First-principles data

triclinic Mg<sub>2</sub>Mn<sub>3</sub>O<sub>7</sub> (space group P-1) by r²SCAN+U -> bulk modulus B 141 GPa